At the r2SCAN meta-GGA level, rhombohedral CaNi₂RuGa₄ (R3̄m, #166) shows a bulk resistivity times mean free path along the axis where the product is largest of 55.5 ×10⁻¹⁶ Ω m².

At the r2SCAN meta-GGA level, rhombohedral La₃Rh₇Zn₂ (R3̄m, #166) shows a bulk resistivity times mean free path along the axis where the product is largest of 88.7 ×10⁻¹⁶ Ω m².

At the r2SCAN meta-GGA level, tetragonal La₂Ce₂H₉ (I4/mmm, #139) shows a bulk resistivity times mean free path along the axis where the product is largest of 59.8 ×10⁻¹⁶ Ω m² and a degree of transport spin polarisation of -21 %.

At the r2SCAN meta-GGA level, V5As3 (I4/mcm) shows a bulk resistivity times mean free path along the axis where the product is largest of 36.5 ×10⁻¹⁶ Ω m².

According to r2SCAN meta-GGA, orthorhombic VMo₁₅ (Cmmm, #65) has a bulk resistivity times mean free path along the axis where the product is largest of 7.54 ×10⁻¹⁶ Ω m².

At the r2SCAN meta-GGA level, La4Sn2Bi (I-42d) shows a bulk resistivity times mean free path along the axis where the product is largest of 53.1 ×10⁻¹⁶ Ω m² and a degree of transport spin polarisation of 63 %.

At the r2SCAN meta-GGA level, monoclinic Y₂IrGe (P2₁/m, #11) shows a bulk resistivity times mean free path along the axis where the product is largest of 33.6 ×10⁻¹⁶ Ω m².

At the r2SCAN meta-GGA level, monoclinic ZrTi₂NiPd₃As₄ (Pm, #6) shows a bulk resistivity times mean free path along the axis where the product is largest of 225 ×10⁻¹⁶ Ω m².

According to r2SCAN meta-GGA, orthorhombic LaMgPtZn₂ (Imm2, #44) has a bulk resistivity times mean free path along the axis where the product is largest of 15.0 ×10⁻¹⁶ Ω m².

At the r2SCAN meta-GGA level, TaAu8 (I4/mmm) shows a bulk resistivity times mean free path along the axis where the product is largest of 17.1 ×10⁻¹⁶ Ω m².

At the r2SCAN meta-GGA level, Tb2Ru3Si5 (Ibam) shows a bulk resistivity times mean free path along the axis where the product is largest of 128 ×10⁻¹⁶ Ω m².

According to r2SCAN meta-GGA, monoclinic Tb₂Pt₉Ge₃ (C2/c, #15) has a bulk resistivity times mean free path along the axis where the product is largest of 60.3 ×10⁻¹⁶ Ω m².

According to r2SCAN meta-GGA, tetragonal Ti₂Ni₂Pt₂ZnAl (P4̄m2, #115) has a bulk resistivity times mean free path along the axis where the product is largest of 10.9 ×10⁻¹⁶ Ω m².

According to r2SCAN meta-GGA, Ti2AlN (P63/mmc) has a bulk resistivity times mean free path along the axis where the product is largest of 14.2 ×10⁻¹⁶ Ω m².

According to r2SCAN meta-GGA, monoclinic Sr₂Zn₄Ga (P2₁/m, #11) has a bulk resistivity times mean free path along the axis where the product is largest of 23.9 ×10⁻¹⁶ Ω m².

At the r2SCAN meta-GGA level, rhombohedral MgSn₂ (R3̄m, #166) shows a bulk resistivity times mean free path along the axis where the product is largest of 25.0 ×10⁻¹⁶ Ω m².

At the r2SCAN meta-GGA level, monoclinic Sc₈Cu₂Zn (C2/m, #12) shows a bulk resistivity times mean free path along the axis where the product is largest of 37.5 ×10⁻¹⁶ Ω m² and a degree of transport spin polarisation of -2 %.

At the r2SCAN meta-GGA level, tetragonal RhPd₁₅Cu₄ (P4/mmm, #123) shows a bulk resistivity times mean free path along the axis where the product is largest of 11.0 ×10⁻¹⁶ Ω m² and a degree of transport spin polarisation of 29 %.

At the r2SCAN meta-GGA level, tetragonal Ca₂Zn₄GaAl₃ (P4̄m2, #115) shows a bulk resistivity times mean free path along the axis where the product is largest of 13.7 ×10⁻¹⁶ Ω m².

At the r2SCAN meta-GGA level, Ti4PdIn5 (P4/mmm) shows a bulk resistivity times mean free path along the axis where the product is largest of 40.5 ×10⁻¹⁶ Ω m².

According to r2SCAN meta-GGA, SrCu2SbAs (P4/nmm) has a bulk resistivity times mean free path along the axis where the product is largest of 62.6 ×10⁻¹⁶ Ω m².

At the r2SCAN meta-GGA level, Ba4CaMg (P4/mmm) shows a bulk resistivity times mean free path along the axis where the product is largest of 97.4 ×10⁻¹⁶ Ω m².

At the r2SCAN meta-GGA level, tetragonal Zr₃TlIn₂ (P4/mmm, #123) shows a bulk resistivity times mean free path along the axis where the product is largest of 25.2 ×10⁻¹⁶ Ω m².

According to r2SCAN meta-GGA, tetragonal La₂Pd₄Ga₃Sn (P4̄m2, #115) has a bulk resistivity times mean free path along the axis where the product is largest of 32.7 ×10⁻¹⁶ Ω m².

According to r2SCAN meta-GGA, orthorhombic YScGa₂ (Amm2, #38) has a bulk resistivity times mean free path along the axis where the product is largest of 25.7 ×10⁻¹⁶ Ω m² and a degree of transport spin polarisation of 25 %.

At the r2SCAN meta-GGA level, hexagonal ScTiSnC (P6₃mc, #186) shows a bulk resistivity times mean free path along the axis where the product is largest of 151 ×10⁻¹⁶ Ω m².

According to r2SCAN meta-GGA, orthorhombic MgMnAlS₄ (Imma, #74) has a bulk resistivity times mean free path along the axis where the product is largest of 77.8 ×10⁻¹⁶ Ω m² and a degree of transport spin polarisation of 100 %.

According to r2SCAN meta-GGA, tetragonal Sc₂PdAl₈ (P4/mmm, #123) has a bulk resistivity times mean free path along the axis where the product is largest of 30.2 ×10⁻¹⁶ Ω m².

According to r2SCAN+rVV10, orthorhombic Sn₂Te₃ (Pnma, #62) has a bulk resistivity times mean free path along the axis where the product is largest of 834 ×10⁻¹⁶ Ω m².

According to r2SCAN meta-GGA, Nb2Rh9Pd (P4/mmm) has a bulk resistivity times mean free path along the axis where the product is largest of 13.2 ×10⁻¹⁶ Ω m².

At the r2SCAN meta-GGA level, orthorhombic ScHf₂Cu₄Ge₄ (Immm, #71) shows a bulk resistivity times mean free path along the axis where the product is largest of 33.4 ×10⁻¹⁶ Ω m².

According to r2SCAN meta-GGA, tetragonal Mo₃P (I4̄2m, #121) has a bulk resistivity times mean free path along the axis where the product is largest of 20.5 ×10⁻¹⁶ Ω m².